Simulation summary

periclase (MgO), N_O-N_O, charge +1, spin 1/2, about D2h symmetry, nucleus: N with 1 N at 1.47 Å and 4 Mg at 1.97 to 2.25 Å, part of the defect and with the most spin, mean of 2 alike; DFT-HSE06 (remark: this charge is never the stable one); ¹⁴N HFC principal value Aii (lowest in magnitude) -8.84 MHz; principal component of A(¹⁴N) with the second-largest magnitude -9.44 MHz; largest-magnitude principal component of the nitrogen-14 hyperfine interaction 57.8 MHz; core-polarization correction to the ¹⁴N Fermi-contact hyperfine coupling -21.8 MHz
Ge(110), with one H on each top Ge atom, etch step (*Ge)(*GeH)GeI2 + I(g) → (*Ge)GeI3 + *GeH• (I• breaking the Ge-Ge chain bond; once the site has reacted with 1 HI), 1.36 nm² cell; HSE06-D3(BJ)//r2SCAN+rVV10 (remark: not checked against measurements; other bonds change too; without the halogen atom's spin-orbit coupling); reaction energy referenced to the separated reactants -1.48 eV
the reaction CHNH2* → CHNH* + H* on Al/Cu-terminated θ-CuAl2(101); harmonic transition-state theory on RPBE//rev-vdW-DF2; 200 °C forward rate constant, log10(k/s⁻¹) 3.7; 300 °C forward rate constant, log10(k/s⁻¹) 5.4; 400 °C forward rate constant, log10(k/s⁻¹) 6.6; log10(k_rev/s⁻¹) at 300 °C, per site at unit coverages 2.5
amorphous In-Zn oxide (In:Zn = 1:2), O atom (of a hydroxyl; neighbours In at 2.17 Å (which has 6 O), In at 2.18 Å (6 O), Zn at 2.19 Å (4 O); H at 0.970 Å; 0.97 Å from the defect) at an O vacancy holding two H (charge +2; as one H on metal and a hydroxyl; the missing O was bonded to 1 In and 3 Zn; nearest metals Zn at 1.7 Å, In at 1.9 Å, Zn at 2.2 Å, Zn at 2.7 Å and In at 3.3 Å); HSE06 on r2SCAN geometries (remark: such values missed their lab check; a learned potential made the glass); NQCC C_Q for ¹⁷O -5.78 MHz; electric field gradient asymmetry parameter 0.46
Mg₃CdTe₄ (#215), Na_Cd center, ordered alloy; DD-RSH-CAM (remark: not converged with the cell's size; a lower state may be missing; a charge may not be stable; this method missed its lab check on levels); zero-phonon transition energy for electron capture by the q = 0 defect 2.77 eV; relaxation energy for electron capture in charge state 0 0.46 eV; avg. phonon energy (e⁻ capture at q = 0) 23 meV; lower bound to the Huang-Rhys S factor for electron capture at a centre in charge state 0 20.3; classical CC-diagram barrier to nonradiative electron trapping by a defect of charge 0 2.89 eV; emission peak energy for radiative electron capture in charge state 0 2.31 eV
ZrN (#225), tensile axis ∥ [110], all other σij = 0; DFT-r2SCAN; E_strain at tensile strain ε = 15% 235.6 meV per atom; E_strain at tensile strain ε = 17.5% 304.7 meV per atom; E_strain at tensile strain ε = 20% 377.5 meV per atom
CH₃CH₂I* → CH₂CH₂I* + H*, Ir(111), 2.5 Me-amd nm⁻² precoverage, 1.61 nm² cell, Me-amd: N,N'-dimethylacetamidinate; RPBE//rev-vdW-DF2; reverse reaction barrier with respect to separately adsorbed products 0.84 eV; apparent activation energy relative to the gas-phase reactant 1.40 eV
oxygen dangling bond (two hafnium neighbors) with added hydrogen close to the interface of amorphous HfO₂ on single-layer MoS₂, in the amorphous HfO₂, 1.4 Å away from interface 2; HSE06+D3(BJ) (remark: one site in one model; a lower structure may be missing; not checked against measurements); hydrogen binding energy (positive when bound, relative to the free atom) for a charge-conserving reaction at q = 0 5.39 eV; binding energy relative to a free H atom, positive if bound, Fermi level at the valence-band top of 1L MoS₂ 5.08 eV; binding energy relative to a free H atom, positive if bound, Fermi level at the gap center of 1L MoS₂ 4.69 eV; passivation energy relative to a free H atom (positive for binding), EF at the conduction-band edge of monolayer MoS₂ 3.63 eV
hydroxylated monoclinic HfO2(-111), with 2.3 terminal OH and 2.3 bridging OH per nm², band of the O-H stretch of OH bonded to two Hf (3 modes per cell) at the reacting site before the step O-H* + O-Hf(OH)3* → (O)2Hf(OH)2* + H2O (earlier: HfCl4 binds at O-H and loses Cl as HCl, then H2O replaces the grafted group's Cl with OH, releasing HCl (three times)), 1.3 nm² cell; r2SCAN+rVV10 (remark: not checked against measurements); IR intensity per cell from the dynamic dipole normal to the surface 5.6 km/mol
monoclinic ZrO₂, Sc_Zr center, charge 0, spin 1/2, about C1 symmetry, nucleus: Sc with 7 O at 2.06 to 2.35 Å, part of the defect, 2.2 Å from the atom with the most spin; r2SCAN on HSE06 geometries (remark: a lower, rearranged state exists); integrated spin magnetization in the atom's Voronoi volume -0.011 electrons
(0001)-oriented β-Si₃N₄ covered by NH₂ and NH species at respective areal densities of 6.0 and 6.0 per nm², etch step (*N)2(*NH)SiCl + H2O(g) → (*N)2(*NH)Si(OH) + HCl(g) (H2O replacing Cl), supercell cross-section 1.50 nm²; HSE06-D3(BJ)//r2SCAN+rVV10 with a ωB97M-V cluster correction (remark: r2SCAN+rVV10 missed its lab check on barriers; the saddle may be that of another motion); ΔE‡ relative to the adsorbed reactants 1.76 eV; TS energy relative to isolated reactants 1.36 eV; reverse barrier from the adsorbed products 1.46 eV
(101)-oriented alpha-cristobalite SiO₂ with 4.9 Q3 Si-OH surface sites per nm², band of the C-C stretch of CH3 bonded to C (mixed with the rock of CH3 bonded to C; the higher in wavenumber of 2 such; 2 modes per cell) at the reacting site after the step O-SiMe3* + [AlMe2(OiPr)]2 → O-Al2Me3(OiPr)2* + SiMe4 (earlier: SiMe3(NMe2) binds at O-H and loses NMe2 as HNMe2), supercell cross-section 1.6 nm²; DFT-PBEsol (remark: not checked against measurements; the product may have lower forms; rough, from few k-points); in-plane IR intensity per cell (x + y) 22 km/mol
unmodified GaN (10-10) surface, ordered monolayer of the sulfonic acid C4H10O3S (R-SO3H → RSO3* + H*, R = butyl, H* on a surface anion), packing density 3.04 molecules/nm², 1 per supercell; optB88-vdW on rev-vdW-DF2 geometries (remark: not checked against measurements); per-molecule reaction energy ΔEr (from the uncoated surface and gaseous reactant, ΔEr < 0 favorable) -4.39 eV
Ruddlesden-Popper Sr5Ti4O13 with 1 Ba for Sr in 2 formula units, stress-free, space group Amm2, the ideal Ruddlesden-Popper cell's axes a ≤ b; PBEsol on r2SCAN+rVV10 geometries (remark: this method missed its lab check; its symmetry isn't settled); a-axis high-frequency permittivity ε∞ 5.92; electronic dielectric constant ε∞ along b 5.92; clamped-ion dielectric constant in the c direction 5.69
the transition state of the gas-phase silylation SiH(N(CH3)2)3 + Si2H6 → CH3N(CH3)SiH(SiH3)N(CH3)CH3 + SiH3N(CH3)2, singlet path; ωB97X-D3(BJ); forming Si–N bond length 1.88 Å; Mayer bond order of the developing silicon–nitrogen bond 0.70
2H-WS₂ (#194), Cl_S-Ta_W, 2H polytype, at the measured lattice, charge 0, atom: S with 2 W at 2.41 Å and 1 Ta at 2.43 Å, 2.4 Å from the defect; DFT-r2SCAN; ground-state q_Bader(S) -0.75 e; Bader charge difference Δq of S (defective minus pristine crystal) -0.07 e
amorphous Ga-Zn-O with Ga:Zn = 1:2, O atom (neighbours Zn at 1.88 Å (which has 4 O), Zn at 1.89 Å (4 O), Zn at 1.90 Å (5 O)), defect-free quenched configuration #1, spectral broadening 1 eV, measured ZnO peak used as the energy calibration standard; r2SCAN with half a core hole (remark: not checked against measurements; a learned potential made the glass); absolute height of the 1st of 2 peaks in the oxygen K-edge absorption spectrum 1.15 Mb; cross section at the 2nd of 2 maxima in the O K-edge NEXAFS 0.50 Mb
As on Ga's site with added H near the interface of Al2O3 on cation-terminated In0.5Ga0.5As(001), d = 0.6 Å into In₀.₅Ga₀.₅As, measured from interface 1 (Al₂O₃ on the upper, cation-terminated (001) face of In₀.₅Ga₀.₅As); DFT-HSE06 (remark: one site in one model; the passivant doesn't stay bonded at the defect; includes a wider rearrangement of the stack; not checked against measurements); reaction energy ΔE of passivation by atom exchange with H₂ molecules, for a Fermi level in the middle of the In₀.₅Ga₀.₅As band gap (ΔE < 0 if exothermic) -0.16 eV
ligand substitution in water (C₃H₂O₄²⁻ + [Rh(H₂O)₆]³⁺ ⇌ [Rh(C₃H₂O₄)(H₂O)₄]⁺ + 2 H₂O), ligand, in any protonation state: malonate; r2SCAN-D4/SMD//B3LYP-D4 with 12 explicit outer waters (remark: the same calculation in ωB97M-V/SMD missed its lab check; the method's mean absolute error on like measurements is 2.9 log units); log K for binding at 25 °C 16.3
first intermediate in HF-induced Ga–As bond rupture in water for a Ga(OH)₂(H₂O)–AsH₂ cluster representing GaAs, 1 further explicit water, etchant at 1 mol/L, a path on which the metal first binds the new group; at this point: with the bond whole and a new group other than water on the metal; ωB97M-V/SMD//B3LYP-D4; Ga(central)–As(leaving) Wiberg index 0.98; intrinsic atomic orbital partial charge on the central gallium atom 1.12 e; leaving As atom charge (IAO) -0.11 e; Ga-F Wiberg bond order (new bond) 0.55
(100) surface of Si₀.₅Ge₀.₅ with each dimer capped by OH at silicon and H at germanium, the groups alternating sides along the row, Si atom (in C3H9Si; bonded to 3 C, and to O of the surface) of reacted SiHMe3 (split into C3H10OSi (with OH from the slab, with no bond to the surface) and H (on Si)), coverage 0.82 × 10¹⁴ cm⁻²; PBEsol ΔSCF on r2SCAN+rVV10 geometries (remark: not checked against measurements; one random arrangement of the alloy; other products may be lower); core-level Si 2p3/2 binding-energy shift (relative to Si bonded to H and 3 C in gaseous SiHMe3) -0.90 eV
NiGe (#62), MnP-type, b < a < c; DFT-r2SCAN; Ge Bader charge in its GeNi_6 coordination unit 0.18 e; Bader charge of Ni on the site beside 6 Ge and 4 Ni -0.18 e
amorphous indium gallium zinc oxide with an atomic ratio of In:Ga:Zn = 3:2:1, In atom (with a share of the trapped electrons; neighbours O at 2.12, 2.12, 2.17 and 2.45 Å; nearest metal In at 2.90 Å; 1.69 Å from the defect) at an O vacancy with one H 2.8 Å away (charge -1; as H on metal; the missing O was bonded to 4 In; the metals nearest to the vacant site are In at 1.7 Å, In at 2.0 Å, In at 2.2 Å, In at 2.4 Å and Ga at 3.4 Å); DFT-r2SCAN (remark: not checked against measurements; a learned potential made the glass; it may ionize in a larger cell; metals trap two of the electrons, and in HSE06 such forms are almost never as stable as charge +1; without the cell's charged background, about 0.2 eV higher per unit of positive charge; with the core hole its sign may differ); In 1s BE shift (initial state only) vs. mean In BE of the defect-free film 0.01 eV; initial-state contribution to the In 1s binding energy shift, referenced to the same atom with no defect present 0.14 eV
reaction Al(CH₃)₃* → Al(CH₃)₂* + CH₃* on Al/Co-terminated CoAl(110) precovered with 6.6 CH₃ per nm², cell cross-section 0.91 nm^2; rev-vdW-DF2 (remark: this method missed its lab check on clean surfaces' barriers; the layer rearranges into a higher form than its reference, and a lower one may exist; only an estimate, as no saddle converged; DFT didn't follow the whole path); activation barrier relative to the adsorbed reactant 1.70 eV; apparent activation energy relative to the gas-phase reactant 1.16 eV